First-principles data

* TaW₂B₆ in R3̄m: DFT-r2SCAN density of states within about 0.2 eV of the Fermi level 0.283 states/eV per atom
* CaCd₂ZnS₄ in R3m, on the lattice of CaCd2ZnSe4: DFT-HSE06 lowest optical phonon at the zone centre (negative if imaginary) 36.78 cm⁻¹
* LaRhGe3 in I4mm: DFT-r2SCAN density of states within about 0.2 eV of the Fermi level 0.298 states/eV per atom
* Ta2V in I4/mmm: DFT-r2SCAN density of states within about 0.2 eV of the Fermi level 1.476 states/eV per atom, mean Fermi velocity 4.070 10⁵ m/s, shear modulus (Hill average) 53.86 GPa, Young's modulus (Hill average) 148.2 GPa, elastic constant C11 282.7 GPa, elastic constant C12 150.6 GPa